r²SCAN+rVV10 gives one Ne atom in hydrogenated amorphous silicon carbonitride (SiCN:H) with 21% H (modelled as Si46N32C26H28) (at one cell's lowest site, centred 2.35 Å from the nearest atom of the undisturbed glass, closest contact Ne to H 2.38 Å, at rest) (remark: the glass is a bond-switching model) a Bader charge of Ne of -0.03 e, a largest displacement of an atom of the glass of 0.03 Å and a strain energy of the glass of 0.00 eV.